First-principles data

Ba2PdZn4Ga3 [P-4m2] | DFT-r2SCAN | color coordinate L*: 79 | a* (CIELAB colour): 4 | CIE b*: 4 | CIELAB chroma C*: 5
AlTa₃S₆ [P6₃/mcm, no. 193] | DFT-r2SCAN | color coordinate L*: 68 | a* (CIELAB colour): 0.00 | CIE b*: -2 | CIELAB chroma C*: 2
LaCu₂GaGe [P4/nmm, no. 129] | DFT-r2SCAN | color coordinate L*: 74 | a* (CIELAB colour): 1 | CIE b*: 3 | CIELAB chroma C*: 3
Dy3Os [Pnma] | DFT-r2SCAN | color coordinate L*: 77 | a* (CIELAB colour): 0.00 | CIE b*: -1 | CIELAB chroma C*: 1
La₂Pt₄GaGe₃ [P-4m2, no. 115] | DFT-r2SCAN | color coordinate L*: 72 | a* (CIELAB colour): 7 | CIE b*: 1 | CIELAB chroma C*: 7
Ag₅Zn₂In₂ [P-1, no. 2] | DFT-r2SCAN | color coordinate L*: 91 | a* (CIELAB colour): 0.00 | CIE b*: 1 | CIELAB chroma C*: 1
CuAgAu [C2/m, no. 12] | DFT-r2SCAN | color coordinate L*: 86 | a* (CIELAB colour): 5 | CIE b*: 13 | CIELAB chroma C*: 14
HfCo₂Au [P4/mmm, no. 123] | DFT-r2SCAN | color coordinate L*: 82 | a* (CIELAB colour): -2 | CIE b*: 0.00 | CIELAB chroma C*: 2
In6Ga5Sn [C2/m] | DFT-r2SCAN | color coordinate L*: 94 | a* (CIELAB colour): 0.00 | CIE b*: 0.00 | CIELAB chroma C*: 1
MgNiRh₂ [I-4m2, no. 119] | DFT-r2SCAN | color coordinate L*: 86 | a* (CIELAB colour): -1 | CIE b*: 1 | CIELAB chroma C*: 1
HfZn₅ [Cmmm, no. 65] | DFT-r2SCAN | color coordinate L*: 78 | a* (CIELAB colour): 4 | CIE b*: 4 | CIELAB chroma C*: 6
WRhPd [Cmcm, no. 63] | DFT-r2SCAN | color coordinate L*: 82 | a* (CIELAB colour): -1 | CIE b*: 1 | CIELAB chroma C*: 2
Ta₂Nb₅Ga [I4/mmm, no. 139] | DFT-r2SCAN | color coordinate L*: 82 | a* (CIELAB colour): 2 | CIE b*: 9 | CIELAB chroma C*: 10
Mo₃PtCuN [P2₁3, no. 198] | DFT-r2SCAN | color coordinate L*: 84 | a* (CIELAB colour): 0.00 | CIE b*: 3 | CIELAB chroma C*: 3
SrCa₂Ag₂Sn₂ [R-3m, no. 166] | DFT-r2SCAN | color coordinate L*: 78 | a* (CIELAB colour): -4 | CIE b*: 2 | CIELAB chroma C*: 5
Na₂Tl [C222₁, no. 20] | DFT-r2SCAN | color coordinate L*: 86 | a* (CIELAB colour): 0.00 | CIE b*: -1 | CIELAB chroma C*: 1